{"compound": "Co1 Fe2 Pt5", "space_group": "Pbam", "method": "DFT (r2SCAN)", "shear modulus [GPa]": 96.8, "Young's modulus [GPa]": 255, "Poisson ratio": 0.32, "density [g/cm³]": 16.8, "hydrostatic bulk modulus [GPa]": 236, "universal anisotropy index": 0.55}